Computed values

Formula & Space group & Case & Theory & Remark & Result \\
\hline
TaC & Fm-3m & Sb migration by the interstitial mechanism & r2SCAN & - & Bader charge of Sb (at the transition state) 0.62 e; magnetic moment of Sb (at the transition state) 0 μB; relaxation volume (at the transition state) 33.8 Å³; shortest Sb-C distance (at the transition state) 2.05 Å; shortest Sb-Ta distance (at the transition state) 2.42 Å \\
Ta(NMe2)5 adsorbed on α-cristobalite SiO2(101) with 4.9 F per nm² & - & molecular adsorption, coverage 0.61 nm⁻² & HSE06-D3//r²SCAN+rVV10 & not checked against measurements & adsorption energy (negative if bound) -0.72 eV \\
reaction H2O* + I* → HI* + OH* on η2-CuAl(001) & - & - & non-spin-polarized r²SCAN+rVV10//rev-vdW-DF2 in VASP & the same calculation in rev-vdW-DF2 missed its lab check; these minima needn't be the lowest & forward barrier from the local minimum just before the transition state 1.426 eV; reverse barrier from the local minimum just after the transition state 0.024 eV \\
bilayer of GaSe-type Ga2SSe (Se-Ga-Ga-S from the bottom) on SnS2 sliding from AbC AccA to AbC BaaB stacking & - & stacking listed bottom to top, anions in uppercase, layers strained to a common in-plane lattice constant & r²SCAN+rVV10 & not checked against measurements & lattice constant 3.660 Å; biaxial strain of the SnS2 layer 0.13 %; biaxial strain of the GaSe-type Ga2SSe (Se-Ga-Ga-S from the bottom) layer -0.12 %; magnitude of the electrostatic potential step across a lone GaSe-type Ga2SSe layer on this lattice 0.216 V; change in the electrostatic potential step (vacuum above minus below) -54.1 mV; switchable 2D polarization (half the magnitude of the change in the vertical dipole per area) 0.239 pC/m \\
4H-silicon carbide & - & vanadium replacing Si, 4H polytype, charge 0, spin 1/2, on the quasi-cubic site of Si, about Cs symmetry, nucleus: V with 4 C at 1.95 to 1.99 Å, part of the defect and with the most spin & HSE06 & transition-metal guests' couplings missed their lab check; the orbital term is left out, and may be large & principal ⁵¹V hyperfine value (smallest in size) 28.3 MHz; principal ⁵¹V hyperfine value (middle in size) 29.8 MHz; principal ⁵¹V hyperfine value (largest in size) -247 MHz; core-polarization part of the isotropic ⁵¹V hyperfine coupling -251 MHz \\
silicon vacancy close to the Si(001)/Si$_{4}$O$_{5}$N$_{2}$ interface & - & depth 5.1 Å in Si (interface 1), site coordinated by 4 Si & HISS & one site in one model; one charge is only metastable; the same calculation in HSE06 missed its lab check & transition level above valence band of Si (-1/-2) 1.59 eV \\
a shorted capacitor of polar (Pca21) Hf0.5Zr0.5O2 (111) between Rh(111) electrodes & - & 6 cation planes thick, ordered alloy, fcc Rh strained to fit the film, abrupt single-domain model, polarization counted from cubic fluorite, with 1/2 H added for each outermost cation at its top interface & PBEsol with a finer k-mesh on r²SCAN+rVV10 geometries & not checked against measurements & energy difference between the polarities (polarized up minus down) -0.20 J/m² \\
a single Co adatom at an A step (with a square microfacet) of Mg(0001) & - & - & transition-state theory on PBEsol with r²SCAN+rVV10's prefactor & the same calculation in r2SCAN+rVV10 missed its lab check on barriers; the adatom is metastable, as it's lower once it enters or rearranges the surface & rate per path of hopping along the step's foot (25 °C) 2.8 s⁻¹; rate per path of hopping along the step's foot (100 °C) 780 s⁻¹; rate per path of hopping along the step's foot (250 °C) 470000 s⁻¹; rate per path of hopping along the step's foot (400 °C) 1.6e+07 s⁻¹ \\
dissociation of adsorbed SiI$_{2}$N(CH$_{3}$)$_{2}$ into adsorbed SiIN(CH$_{3}$)$_{2}$ and I on Mo/Si-terminated tetragonal MoSi$_{2}$(110) & - & - & RPBE//rev-vdW-DF2 & not checked against measurements; an adsorbate has partly split & reaction energy (each species adsorbed separately) 0.17 eV \\
gas-phase proton-transfer reaction Ti(CH$_{3}$)Cl$_{3}$ + HI → TiCl$_{3}$I + CH$_{4}$ & - & - & transition-state theory with Eckart tunneling on r²SCAN-D4//ωB97X-D3(BJ) & the same calculation in ωB97M-V missed its lab check on rates & log10 of the rate constant in cm³ molecule⁻¹ s⁻¹ (100 °C, high-pressure limit) -20.5; log10 of the rate constant in cm³ molecule⁻¹ s⁻¹ (200 °C, high-pressure limit) -19.1; log10 of the rate constant in cm³ molecule⁻¹ s⁻¹ (300 °C, high-pressure limit) -18.1; log10 of the rate constant in cm³ molecule⁻¹ s⁻¹ (400 °C, high-pressure limit) -17.4 \\
amorphous gallium zinc oxide with an atomic Ga:Zn ratio of 1:5 & - & O atom (bonded to 1 Ga and 3 Zn at 1.89 to 2.25 Å), defect-free, melt-quenched sample 3 & r²SCAN with semicore states & such values missed their lab check; a learned potential made the glass; the sign means little, as η is near 1 & quadrupole coupling C_Q of ¹⁷O -2.81 MHz \\
reaction Co(tmeda)Cl2(g) + 2 SiH(CH3)3(g) → Co(s) + tmeda(g) + 2 SiCl(CH3)3(g) + H2(g) & - & tmeda: tetramethylethylenediamine & r²SCAN+rVV10//rev-vdW-DF2 & this method missed its lab check, putting depositions too far uphill & electronic reaction energy -0.67 eV; reaction free energy with each gas at 1 bar (200 °C) -1.31 eV; reaction free energy with each gas at 1 bar (300 °C) -1.42 eV; reaction free energy with each gas at 1 bar (400 °C) -1.53 eV \\
reaction Co(tmeda)Cl* → CoCl* + tmeda* on Co/Si-terminated CoSi(100) & - & tmeda: tetramethylethylenediamine & r²SCAN+rVV10//rev-vdW-DF2 & the same calculation in rev-vdW-DF2 missed its lab check; the energy of spin polarization is rev-vdW-DF2's; the slab's lower magnetic state isn't used & activation barrier from the adsorbed reactant 0.81 eV \\
amorphous indium gallium oxide with an atomic In:Ga ratio of 1:5 & - & Ga atom (bonded to 4 O; 2.70 Å from the defect) at interstitial H (charge +1; as a hydroxyl; nearest metals Ga at 2.4 Å, In at 2.6 Å, Ga at 2.7 Å, Ga at 2.9 Å and Ga at 3.0 Å) & r2SCAN & not checked against measurements; a learned potential made the glass; without the cell's charged background, about 0.2 eV higher per unit of positive charge; with the core hole its sign may differ & initial-state Ga 1s binding-energy shift (relative to its element's mean in the defect-free film) -0.10 eV; initial-state Ga 1s binding-energy shift (relative to the same atom without the defect) 0.05 eV \\
reaction Hf(N(CH3)2)2CpN* → Hf(N(CH3)2)2(Cp)* + N* on Hf/N-terminated HfN(100) & - & - & harmonic transition-state theory on r²SCAN+rVV10//rev-vdW-DF2 & the same calculation in rev-vdW-DF2 missed its lab check on barriers; only an estimate, as no saddle converged & log10 of the forward rate constant in s⁻¹ (200 °C) -12.8; log10 of the forward rate constant in s⁻¹ (300 °C) -8.3; log10 of the forward rate constant in s⁻¹ (400 °C) -5.2 \\
one Ga adatom on free-standing monolayer 1H-MoS$_{2}$ with one Mo replaced by Re & - & - & RPBE on r²SCAN+rVV10 geometries & not checked against measurements & barrier to pass through the sheet from where it lands 4.45 eV \\
bare Mo(110) slab & - & C atom (bonded to H and 2 C, and to Mo of the surface; C-C 1.44 to 1.47 Å, C-surface Mo 2.17 Å; one of 3 alike) of intact adsorbed NiCp2, adsorbate coverage of 0.89 per nm² & RPBE ΔSCF on r²SCAN+rVV10 geometries & not checked against measurements; partly dissociated, with a bond stretched by over 18%; at best metastable, as a reacted form is lower & core-level C 1s binding-energy shift (relative to C bonded to 4 H in gaseous CH4, after adding the adsorbate-free surface's work function) -2.45 eV \\
an O vacancy with added 2 F near the interface of amorphous SiO2 on amorphous InGaZnO4 (model 2) & - & 1.2 Å into the amorphous InGaZnO4 from interface 1 & HSE06 & one site in one model; the defect moves or rebonds away from this site; a nearby site is lower; a lower state of another sort isn't counted; a lower structure may be missing; not checked against measurements & binding energy (positive if bound) relative to 2 separate atoms of interstitial F 7.0 Å into the amorphous InGaZnO4 (Fermi level at the VBM of amorphous InGaZnO4) 2.04 eV \\
freestanding (011)-oriented nonpolar Pbcn HfO$_{2}$ thin film with a thickness of 3 cation layers & - & orientation given in the axes of a 4.9 × 5.7 × 5.2 Å cell, both faces clean & r²SCAN+rVV10 & not checked against measurements; it may have no barrier to the lower form; only metastable & polar displacement of the cations relative to the anions in the film's middle (in-plane magnitude) 0.086 Å; polar displacement of the cations relative to the anions in the film's middle (out-of-plane magnitude) 0.000 Å \\
F⁻-mediated splitting of Ge(SiH$_{3}$)$_{3}$-OH (SiGe model cluster) at its Ge–O bond under aqueous conditions & - & extra explicit waters: 3, etchant: 1 M, mechanism: associative & ωB97M-V/C-PCM//B3LYP-D4 & this method missed its lab check; the change with temperature is unreliable; rough, as its top isn't a saddle & log10 of the Eyring rate per bond in s⁻¹ (80 °C, 1 mol/L of etchant) 0.1 \\
vanadium aluminum carbide & No. 194 & B at a vacancy trap on the V sublattice & r2SCAN & not checked against measurements & log10 of the vacancies per host atom needed to trap half of the B (100 °C) -24.7; log10 of the vacancies per host atom needed to trap half of the B (400 °C) -13.6; log10 of the vacancies per host atom needed to trap half of the B (800 °C) -8.5 \\
the reaction CHC* → CH* + C* on Al/Ru-terminated RuAl(110) & - & - & r²SCAN+rVV10//rev-vdW-DF2 & not checked against measurements; the slab's lower magnetic state isn't used & reaction energy (each species adsorbed separately) -0.56 eV \\
gaseous SnH(OMe)3 & - & name: hydridotrimethoxotin & binary-encounter-Bethe (BEB) theory on Hartree-Fock orbitals with an ωB97M-V threshold & this method missed its lab check & peak total electron-impact ionization cross section 16.2 Å² \\
nickel monosilicide & No. 62 & randomly distributed substitutional Cl on Si sites, concentration 24% on the silicon sublattice, 12.0 per 100 sites overall, frozen ions, orientationally averaged & PBEsol + Kubo-Greenwood & a cell changed shape, which a film might not allow & residual resistivity 191 μΩ cm; residual resistivity per defect concentration 16 μΩ cm per % of sites \\